DFT results

compound, symmetry, system, functional, remark, result
reaction Ti(C6H6)2* → Ti(cyclo[CCHCHCHCHCH])(C6H6)* + H* on Si-terminated C49-TiSi2(021) (axes a < c < b), -, -, rev-vdW-DF2, this method puts whole depositions too far uphill, reaction energy (each species adsorbed separately) -1.40 eV
gaseous AlCl2(OSiMe3), -, name: dichloro(trimethylsiloxo)aluminium, binary-encounter-Bethe (BEB) theory on Hartree-Fock orbitals with an ωB97M-V threshold, not checked against measurements, "electron-impact ionization rate coefficient (Maxwellian electrons, kT = 2 eV) 3.1e-16 m³/s; electron-impact ionization rate coefficient (Maxwellian electrons, kT = 3 eV) 3.1e-15 m³/s; electron-impact ionization rate coefficient (Maxwellian electrons, kT = 5 eV) 2.4e-14 m³/s; electron-impact ionization rate coefficient (Maxwellian electrons, kT = 10 eV) 1.4e-13 m³/s"
As in place of one Ni atom 2.0 Å below the ferromagnetic Ni(111) surface, -, -, rev-vdW-DF2, -, height of As above the clean surface's top atoms -1.96 Å; displacement of As from the lattice site 0.03 Å; distance from As to the nearest Ni 2.47 Å; Bader charge of As 0.02 e; change in the slab's magnetic moment -2.7 μB; largest displacement of a host atom 0.05 Å
unsupported (-201) thin film of β-phase (C2/m) Ga2O3 with a thickness of 6 cation layers, -, "orientation referred to a 12.2 Å × 3.0 Å × 5.8 Å cell, 2×1 periodic cell, after adsorption of 2 HCl per 45 Å² on each face", PBEsol on r²SCAN+rVV10 geometries, not checked against measurements; sensitive to the arrangement of H, magnitude of the difference between its faces' vacuum levels 0.00 eV
gaseous Al(O2CH), -, name: (formato)aluminium, ωB97M-V//ωB97X-D3(BJ), -, Al 3s share of the orbital emptied by vertical ionization 62 %; O 2p share of the orbital emptied by vertical ionization 17 %; Al 3p share of the orbital emptied by vertical ionization 15 %; root-mean-square radius of the orbital emptied by vertical ionization 1.8 Å
single gas-phase pair of neutral H and Kr atoms, -, lowest unrestricted SCF solution located, scalar-relativistic r²SCAN, -, net number of unpaired spins (2 Å apart) 1; net number of unpaired spins (2.2 Å apart) 1; net number of unpaired spins (2.4 Å apart) 1; net number of unpaired spins (2.6 Å apart) 1
clean W(110), -, "(cyclopentadienyl)tris(dimethylamido)hafnium adsorbed on a full inhibitor layer of trichloro(propyl)silane (bound by Si(nPr)Cl3 → SiC3H7* + 3 Cl*; 1.3 per nm²), less one molecule per cell,, in-plane cell area 1.48 nm², pressure of the gas 10 Pa", transition-state theory on optB88-vdW//r²SCAN+rVV10, "not checked against measurements; the inhibitors move aside, over an unknown barrier; with estimated vibrations", "log10 of the equilibrium fractional coverage by the intact molecule, ignoring reactions (250 °C) 0.0"
AlEt3 adsorbed on bare monoclinic HfO2(-111), -, "not dissociated, surface concentration 0.76E14 cm-2", rev-vdW-DF2//r²SCAN+rVV10, "not checked against measurements; counts from the monomer, though the vapour can be largely dimers", adsorption energy (negative if bound) -2.23 eV
tetragonal P4mm PbTiO3(001) ferroelectric capacitor with Pt(001) electrodes under short-circuit boundary conditions, -, "17 cation planes thick, ending in TiO2, fcc Pt strained to fit the film, abrupt single-domain model, with Sn in place of all the outermost cations at its top interface, polarized away from the top interface", PBEsol on r²SCAN+rVV10 geometries, not checked against measurements, out-of-plane electric field in the film (negative if it opposes the polarization) -0.9 MV/cm
glassy InGaZnO4, -, "O atom (bonded to 2 Ga and 1 Zn; 2.82 Å from the defect) (the lower in coupling of 2 such) at an O vacancy holding one H (charge -1; as H on metal; the missing O was bonded to 2 Ga and 1 Zn; nearest metals Ga at 1.6 Å, Zn at 1.6 Å, Ga at 1.9 Å, Zn at 3.6 Å and Ga at 3.8 Å)", LAK on r²SCAN geometries, "such values missed their lab check; a learned potential made the glass; metals trap two of the electrons, and in HSE06 such forms are almost never as stable as charge +1; includes a lasting rearrangement of the glass; the sign means little, as η is near 1", quadrupole coupling C_Q of ¹⁷O -3.21 MHz
an isolated pair of neutral Ga and Sr atoms, -, "lowest electronic state found, spin-unrestricted", scalar-relativistic ωB97M-V, unlike r2SCAN's, net number of unpaired spins (0.8 Å apart) 1
gaseous MoMeF4⁺, -, "singlet, cation of: tetrafluoro(methyl)molybdenum", PBE0-D3(BJ)//ωB97X-D3(BJ), a ground state's spin is unsure, electronic energy of the triplet relative to the singlet 0.25 eV
Mg_Al at the 180° (21-30) domain wall in wurtzite AlN, -, "IDB* inversion domain boundary, kinks every 2½ unit cells, wall step by motion of these kinks, defect charge -1, 1 defect per 82 Å² of wall", PBEsol on r²SCAN+rVV10 geometries, "not checked against measurements; uncorrected for its images' field, which can attract the wall", barrier for the wall to step through the defect (easier direction) 0.833 eV; barrier for the wall to step through the defect (harder direction) 0.841 eV; highest overall climb for the wall to pass the defect (easier direction) 1.042 eV; highest overall climb for the wall to pass the defect (harder direction) 1.098 eV
a-InGaZnO (In:Ga:Zn = 4:2:3), -, "O atom (bonded to 4 In; 3.67 Å from the defect) at an O vacancy (charge 0; the missing O was bonded to 2 In and 2 Zn; nearest metals In at 2.1 Å, Zn at 2.1 Å, Zn at 2.6 Å, In at 3.2 Å and In at 3.5 Å)", LAK on r²SCAN geometries, such values missed their lab check; a learned potential made the glass; it may ionize in a larger cell; includes a lasting rearrangement of the glass, quadrupole coupling C_Q of ¹⁷O 3.13 MHz
a single Ni adatom on one layer of pseudomorphic Ni on Co(0001), -, -, transition-state theory on RPBE, not checked against measurements; the added element's arrangement is assumed, rate per path of hopping in the easiest direction (25 °C) 6.1e+10 s⁻¹
lone Si ad-atom on Ag(111), -, -, transition-state theory on r²SCAN+rVV10, "this method missed its lab check on barriers; the prefactor is assumed, and may be tenfold off", rate per path of exchange with a surface atom (25 °C) 83 s⁻¹; rate per path of exchange with a surface atom (100 °C) 11000 s⁻¹; rate per path of exchange with a surface atom (250 °C) 3.1e+06 s⁻¹; rate per path of exchange with a surface atom (400 °C) 6.9e+07 s⁻¹
"SiO2 (amorphous, OH surface density 4.1/nm²)", -, "etch step (*O)SiCl3 + HF(g) → *OH + SiCl3F(g) (HF breaking the last Si-O back bond; once the site has reacted with 2 HCl), at the silicon atom that originally has one 1.61 Å Si-O bond and 2.01, 2.03 and 2.04 Å Si-Cl bonds, losing the 1.61 Å bond, 1.45 nm² per cell", HSE06-D3(BJ)//r²SCAN+rVV10 with a CCSD(T) cluster correction, "not checked against measurements; a better way to the gas may need less; one patch of a glass that a learned potential made; one site of one small amorphous model; the surface is metastable, as it has a lower form", desorption energy of the gaseous product 0.33 eV
the reaction Zn(C2H5)* + RuOF4* → Zn(C2H5)F* + RuOF3* on Ru(0001), -, -, harmonic transition-state theory on r²SCAN+rVV10//rev-vdW-DF2, the same calculation in rev-vdW-DF2 missed its lab check on barriers; a lower minimum lies just before the saddle, "log10 of the forward rate constant in s⁻¹ (200 °C, per site at unit coverages) 11.8; log10 of the forward rate constant in s⁻¹ (300 °C, per site at unit coverages) 12.1; log10 of the forward rate constant in s⁻¹ (400 °C, per site at unit coverages) 12.3"
electron-impact fragmentation of CH2CHO gas into the positive ion HCO⁺ and the negative ion CH2⁻, -, parent molecule: vinoxy radical, PBE0-D3(BJ)//ωB97X-D3(BJ), not checked against measurements, thermochemical threshold energy at 0 K 12.15 eV
added nitrogen atom in amorphous Ta2N, -, "saddle point that sets the percolation threshold energy in one cell, nearby Ta at 1.99, 2.13 and 2.17 Å, not ZPE-corrected", RPBE on rescaled r²SCAN geometries, "not checked against measurements; exchange with the host's own atoms wasn't searched, and may be easier; for H in metallic glasses such barriers are mostly above the measured ones; a learned potential made the glass", "activation energy of permeation (per atom, from N2 gas) 0.45 eV; activation energy of diffusion 2.09 eV"
cubic Cu (copper), "Fm-3m, No. 225", "freestanding 3.1 nm thick membrane with (111) surface orientation, made, 15-atomic-layer film with current flowing along [10-1] at 300 K", RPBE on rescaled r²SCAN geometries, not checked against measurements, ballistic conductance per width (Fermi level shifted by -0.2 eV) 44.6 G₀/nm; ballistic conductance per width (Fermi level shifted by -0.1 eV) 45.1 G₀/nm; ballistic conductance per width (Fermi level shifted by +0.1 eV) 45.8 G₀/nm; ballistic conductance per width (Fermi level shifted by +0.2 eV) 46.0 G₀/nm
monoclinic ZrO2, P21/c, "Ge on Zr's site next to a vacancy of O, in its lowest form at each charge", r2SCAN, not checked against measurements, "relaxation volume (charge +2, Fermi level at the valence band top) -3.5 Å³; relaxation volume (charge +2, Fermi level at the conduction band bottom) -3.2 Å³; slope of the formation energy with tensile biaxial strain in the (001) plane (charge +2, Fermi level at the valence band top) 158 meV/%; slope of the formation energy with tensile strain under uniaxial stress along [100] (charge +2, Fermi level at the valence band top) 79 meV/%"
OSG (SiCOH) with one methyl group per Si atom (modeled as Si22C22O33H66), -, "reaction Si-CH3 + HCl → Si-Cl + CH4 of one molecule with one Si-CH3 bond, unreacted molecule beside one 1.84 Å bond chosen for a low-energy saddle point, where the attacked Si has 3 O and 1 C neighbours and the leaving C has 3 H and 1 Si, its other bonds lying at 111°, 111° and 112° to this one", r²SCAN+rVV10, the glass is a bond-switching model, Bader charge of the attacked Si 3.14 e; Bader charge of the leaving C -0.77 e; Bader charge of the molecule's Cl -0.42 e; Bader charge of the transferred H 0.39 e
gaseous LiMe, -, name: methyllithium, ωB97X-D3(BJ), -, Hirshfeld charge on the Li atom 0.56 e; Hirshfeld charge on the methyl ligand -0.56 e
a-InGaZnO (In:Ga:Zn = 1:2:1), -, "In atom (neighbours O at 2.10, 2.11, 2.14, 2.19 and 2.21 Å; nearest metal Ga at 3.02 Å; 6.35 Å from the defect) at interstitial H (charge 0; as H on metal; nearest metals Zn at 1.7 Å, Zn at 2.6 Å, Ga at 2.9 Å, Ga at 3.2 Å and Zn at 3.3 Å)", HSE06 on r²SCAN geometries, a learned potential made the glass; the structure isn't a minimum in HSE06; this form is never the stable one in HSE06, net s spin on the atom (in its PAW sphere) 0.000 electrons; net p spin on the atom (in its PAW sphere) 0.001 electrons; net d spin on the atom (in its PAW sphere) 0.000 electrons
wurtzite AlN, P63mc, "interstitial H next to interstitial N, charge -1, spin 1/2, about Cs symmetry, nucleus: Al with 5 N at 1.93 to 2.00 Å, 1.93 Å from the atom with the most spin", r²SCAN on HSE06 geometries, this charge is never the stable one; the isotropic part lacks core polarization, isotropic ²⁷Al hyperfine coupling a -3.57 MHz; axial ²⁷Al hyperfine coupling b (A∥ = a + 2b) 5.11 MHz
zinc blende gallium arsenide, -, Sr_Ga, r2SCAN, -, unpaired electrons (charge 0) 1; unpaired electrons (charge -1) 0.0
process TeO2Cl2(g) + e⁻ → TeO2Cl(g) + Cl⁺(g) + 2e⁻, -, -, r²SCAN-D4//ωB97X-D3(BJ), not checked against measurements, thermochemical threshold energy at 0 K 15.25 eV
the gas-phase reaction HfEt3 → HfEt2 + Et, -, -, CCSD(T)//PBE0-D3(BJ), not checked against measurements, bond dissociation enthalpy at 298 K 263.2 kJ/mol
gas-phase reaction Hf(CH3O)(MeCp)2(CH3) + HOSiH2OSiH2OH → Hf(OSiH2OSiH2OH)(MeCp)2(CH3) + CH3OH, -, second reactant: a molecular model of a pair of neighbouring silanols; surface modeled: silica, ωB97X-D3(BJ), -, Hf-O distance (new bond in the first product) 1.98 Å; Hf-O Mayer bond order (new bond in the first product) 0.92; Hirshfeld charge on the Hf in the first product 0.58 e; H-O distance (new bond in the second product) 0.96 Å; H-O Mayer bond order (new bond in the second product) 0.98
gas-phase dissociative ionization e⁻ + Hf(NMe2)3(OH) → Hf(NMe2)3⁺ + OH + 2 e⁻, -, -, PBE0-D3(BJ)//ωB97X-D3(BJ), not checked against measurements, thermochemical threshold energy at 0 K 10.84 eV
gas-phase dissociation BCl(OMe)⁺ → BCl + OCH3⁺ (rearranged), -, -, ωB97M-V//ωB97X-D3(BJ), not checked against measurements, dissociation energy at 0 K 4.73 eV